First-principles data

[OFR2] Cd4ZnS4Te [R3m, No. 160], Au_Cd defect (site 4 of 4), 1 out of 16 (remark: doubtful): net spin magnetic moment per cell = 0.212 μ_B, maximum site-projected spin moment = 0.021 μ_B
[PBEsol] rock-salt CeN, V_Ce[0] defect, 32-atom supercell (remark: doubtful: the cells may be in different spin or electronic states, so their differences needn't come from the stated change): net spin magnetic moment per cell = 0.771 μ_B
[SOGGA] C15 UIr2, La_U defect, 1 out of 8 (remark: doubtful): net spin magnetic moment per cell = 7.607 μ_B
[BEEF-vdW] Ag2In2SeTe3 [C2, No. 5], Bi_Te defect (site 1 of 2), 1 out of 12: net spin magnetic moment per cell = 1 μ_B, maximum site-projected spin moment = 0.253 μ_B
[DD-r2SCANH] KRhSe2 [R3m], Mn substituting for Rh, 14.3% Mn: net spin magnetic moment per cell = 4 μ_B, maximum site-projected spin moment = 4.234 μ_B
[TASK] SrLa2O4 [Cmcm, No. 63], Ba_La defect, x_Ba = 25%: net spin magnetic moment per cell = 1.004 μ_B
[MS0] double perovskite Sr2AlTaO6, Sn_Ta defect, 1 out of 4 (remark: doubtful): net spin magnetic moment per cell = 0.333 μ_B, maximum site-projected spin moment = 0.028 μ_B
[PBEsol] ordered In0.75Al0.25As [Cm, No. 8], In_As[0] defect (site 4 of 8), 48-atom supercell (remark: doubtful: it relaxed to a cell whose proportions differ from the given one's by over 8%): net spin magnetic moment per cell = 0.451 μ_B, maximum site-projected spin moment = 0.057 μ_B
[r2SCAN+D4] AlSeI [C2/m, No. 12], Bi_Se defect, 1 out of 12: net spin magnetic moment per cell = 1 μ_B, maximum site-projected spin moment = 0.291 μ_B
[PBEsol] K3H2F [Immm], O substituting for F, 1 in 5: net spin magnetic moment per cell = 1 μ_B, maximum site-projected spin moment = 0.612 μ_B
[r2SCAN+D3(BJ)-ATM] InGaAl4As6 [Cm, No. 8], V_As[0] defect (site 2 of 6), 36-atom supercell: net spin magnetic moment per cell = 1 μ_B, maximum site-projected spin moment = 0.113 μ_B
[TASK] Sr3V2O8 [R-3m, No. 166], Al_V defect, x_Al = 25%: net spin magnetic moment per cell = 2 μ_B
[r2SCAN] RhCo8 [I4/mmm, No. 139], Rh_Co[0] defect (next to 11 Co and 1 Rh), 27-atom supercell (remark: doubtful): net spin magnetic moment per cell = 46.45 μ_B
[WC] Cs3RhF6 [R-3, No. 148], Ba_Cs defect (site 1 of 2), 1 out of 9: net spin magnetic moment per cell = 1 μ_B, maximum site-projected spin moment = 0.384 μ_B
[r2SCAN] bixbyite Gd2O3, In_Gd defect (site 1 of 2), 1 out of 16: net spin magnetic moment per cell = 105 μ_B, maximum site-projected spin moment = 6.751 μ_B
[HSE06] BaLa2O4 [Fd-3m], Hf substituting for La, 1 in 8 (remark: doubtful): net spin magnetic moment per cell = 0.000 μ_B, maximum site-projected spin moment = 0.000 μ_B